Computed values

1. free-standing (0001) film of 6 cation layers cut from layered hexagonal (P63/mmc) ZnO, 3.4 x 3.4 x 4.4 Å reference cell for hkl, uncovered surfaces: r²SCAN+rVV10 (remark: not checked against measurements) cation layer 1–2 spacing (surface layer = 1, avg. of both sides) 2.175 Å, cation layer 2–3 spacing (surface layer = 1, avg. of both sides) 2.232 Å, cation layer 3–4 spacing (surface layer = 1, avg. of both sides) 2.219 Å
2. ZrO<sub>2</sub> in the tetragonal P42/nmc phase with 6.25% titanium substitution on the cation sublattice, in-plane lattice fixed to the polar phase's (111) plane at -3% biaxial strain, most stable orientation of this phase, one Zr<sub>30</sub>Ti<sub>2</sub>O<sub>64</sub> special quasirandom structure: HSE06 on r²SCAN+rVV10 geometries (remark: not checked against measurements; the tetragonal cell is distorted, and is tetragonal only on average) energy of the highest filled state with respect to the polar Pca2_1 film's, with the anions as the alignment reference -0.16 eV, conduction-band offset relative to the polar Pca21 film (anion-aligned) 0.13 eV
3. H<sub>2</sub>Se adsorbed on the clean NiSi(010) surface, indexed in the Pnma setting with b shortest, coverage 0.89 per nm², reacted: split into Se (on Ni and Si) and 2 × H (on Si), 2 Se-H bonds opened: r²SCAN+rVV10 (remark: not checked against measurements; the thin slab distorts; the surface is metastable, as it has a lower form; other products may be lower) E<sub>ads</sub> for reactive adsorption from the gas phase (negative if exothermic) -3.25 eV
4. solid Ta(NMe2)4Cl, molecular solid crystallizing in P21/c, primitive cell containing 4 formula units: r²SCAN+rVV10//rev-vdW-DF2 (remark: the same calculation in rev-vdW-DF2 missed its lab check on differences between like compounds) E<sub>sub</sub> (no ZPE or thermal corrections) 107.1 kJ mol⁻¹, sublimation enthalpy at 298 K from the static energy with a −2RT correction 102.2 kJ mol⁻¹
5. 3C-SiC [F-43m], N<sub>C</sub>–Vac<sub>Si</sub>, 3C polytype, charge 0, spin 3/2, about C3v symmetry, nucleus: Si with 4 C at 1.88 to 1.89 Å, 4.61 Å from the atom with the most spin, mean of 6 alike: HSE06 (remark: a state with opposed spins is lower; not HSE06's ground state; the isotropic part lacks core polarization) ²⁹Si isotropic hyperfine coupling constant -2.09 MHz, anisotropic HF interaction constant b for ²⁹Si (defined by A∥ = a + 2b) -0.42 MHz
6. MoP [P-6m2], free-standing 0.8 nm thick (0001) film, 5 atomic layers, both faces Mo-terminated, with 5.5 H atoms/nm² adsorbed in an ordered layer on the top face, 300 K, current along [11-20], by projection on atomic spheres: r2SCAN (remark: magnetic here, unlike the bulk, perhaps spuriously; functionals differ widely on its moments) fraction of the ballistic conductance carried by the adsorbed H atoms 0.2 %, relative contribution of atomic layer 1 from the top (molybdenum) to the ballistic conductance 35.8 %, relative contribution of atomic layer 2 from the top (phosphorus) to the ballistic conductance 1.1 %, relative contribution of atomic layer 3 from the top (molybdenum) to the ballistic conductance 30.1 %, relative contribution of atomic layer 4 from the top (phosphorus) to the ballistic conductance 1.2 %, relative contribution of atomic layer 5 from the top (molybdenum) to the ballistic conductance 31.6 %
7. gas-phase dissociation RuH2(PF3)4⁺ → RuH2(PF3)3⁺ (rearranged) + PF3: ωB97M-V//ωB97X-D3(BJ) (remark: not checked against measurements) dissociation energy at 0 K 0.91 eV
8. the aqueous cleavage of the Al-O bond of Al(OH)2(H2O)-OAl(OH)2(H2O) (a cluster model of Al2O3) by HBr, 3 further explicit waters, etchant at 1 mol/L, its parts already together, direct path with no adduct: ωB97M-V/SMD//B3LYP-D4 (remark: this method missed its lab check; the metal has fewer neighbors than in many solids, so may react far more easily than its film; the metal may hold too few waters; ωB97M-V's barriers on metals are below measured ones; forms with a further bridge, which can be much lower, were left out) gas-phase electronic component of the free-energy barrier at 25 °C 53.4 kJ mol⁻¹, implicit solvation contribution to the free energy barrier at 25 °C -2.6 kJ mol⁻¹, zero-point energy contribution to the Gibbs free energy of activation at 25 °C -2.1 kJ mol⁻¹, thermal enthalpy contribution to the Gibbs free energy of activation at 25 °C -0.3 kJ mol⁻¹, entropic contribution (−TΔS‡) to the Gibbs free energy of activation at 25 °C 1.3 kJ mol⁻¹
9. diamond cubic Si [Fd-3m], Sn on Si's site next to interstitial Si, charge +1, spin 1/2, about Cs symmetry, nucleus: Si with 4 Si at 2.38 to 2.39 Å, 2.77 Å from the atom with the most spin: PBEsol on HSE06 geometries (remark: this charge is never the stable one) Voronoi spin population of the atom 0.016 electrons
10. gaseous CoCp, name: (cyclopentadienyl)cobalt: binary-encounter-Bethe (BEB) theory on Hartree-Fock orbitals with an ωB97M-V threshold (remark: not checked against measurements; Hartree-Fock's electronic state may differ from DFT's) k<sub>iz</sub> (Maxwellian, T<sub>e</sub> = 2 eV) 1e-15 m³/s, k<sub>iz</sub> (Maxwellian, T<sub>e</sub> = 3 eV) 5.3e-15 m³/s, k<sub>iz</sub> (Maxwellian, T<sub>e</sub> = 5 eV) 2.5e-14 m³/s, k<sub>iz</sub> (Maxwellian, T<sub>e</sub> = 10 eV) 1.1e-13 m³/s
11. amorphous In2O3, O atom (bonded to 4 In; 3.05 Å from the defect) at an O vacancy holding two H (charge 0; as two H on metals; the missing O was bonded to 4 In; nearest metals In at 2.0 Å, In at 2.2 Å, In at 2.3 Å, In at 2.6 Å and In at 3.7 Å): LAK on r²SCAN geometries (remark: such values missed their lab check; a learned potential made the glass) nuclear quadrupole coupling constant C_Q of ¹⁷O -2.07 MHz
12. amorphous Ga-Zn oxide (Ga:Zn = 1:2), O atom (bonded to 1 Ga and 3 Zn; 2.93 Å from the defect) at interstitial H (charge -1; as a hydroxyl; nearest metals Zn at 2.4 Å, Ga at 2.5 Å, Zn at 2.5 Å, Zn at 2.5 Å and Ga at 3.0 Å): HSE06 on r²SCAN geometries (remark: such values missed their lab check; a learned potential made the glass; metals trap two of the electrons, and in HSE06 such forms are almost never as stable as charge +1) nuclear quadrupole coupling constant C_Q of ¹⁷O 2.27 MHz
13. α-cristobalite SiO2(101) with 4.9 single silanols per nm², etch step (*O)3Si(OH) + HF(g) + H2O(g) → (*O)2SiF(OH) + *OH + H2O(g) (HF breaking the Si-O back bond, with H2O as the proton's relay), 1.63 nm² cell: r²SCAN+rVV10 (remark: not checked against measurements; a better way to the gas may need less) energy of the desorbed gaseous product relative to its adsorbed state 0.51 eV
14. gaseous OsI2, name: osmium diiodide: CCSD(T)//ωB97X-D3(BJ) (remark: not checked against measurements) VIE 8.60 eV, adiabatic ionisation potential (AIP) 8.56 eV, electron affinity E(optimized neutral) − E(optimized anion) 2.88 eV
15. InSb [F-43m], in tension along [111], other stresses relaxed: RPBE true tensile stress at 15% strain 5.69 GPa, true tensile stress at 16.2% strain 5.64 GPa, true tensile stress at 17.5% strain 5.47 GPa
16. amorphous Ga-Zn oxide (Ga:Zn = 1:5), 10 non-hydroxyl O atoms (those within 4 Å of the defect) at interstitial H (charge +1; as a hydroxyl; nearest metals Zn at 2.3 Å, Zn at 2.4 Å, Zn at 2.5 Å, Zn at 2.7 Å and Zn at 3.0 Å): r2SCAN (remark: not checked against measurements; a learned potential made the glass; without the cell's charged background, about 0.2 eV higher per unit of positive charge) initial-state ⟨E<sub>B</sub>(defect) − E<sub>B</sub>(no defect)⟩ for the O 1s level of the same atoms 0.13 eV